Calculated properties

gaseous ZnC15H38N4Si2, the monomer of Zn2(C9H20N3)2(hmds)2 (C9H20N3 has SMILES CCN(CC)C(=[N-])N(CC)CC), from the crystal with space group P-1, 2 formula units per primitive cell by rev-vdW-DF2 -> dipole moment magnitude 2.72 D
gaseous MoO(OH)4 by ωB97X-D3(BJ) -> magnitude of the dipole moment 3.19 D
gaseous Ta(CH3)(NH2)2Cl2 by ωB97X-D3(BJ) -> magnitude of the dipole moment 0.95 D
gaseous Mo(Si(OH)3)2(MeCp)(CO)(NO) by ωB97X-D3(BJ) -> magnitude of the dipole moment 3.33 D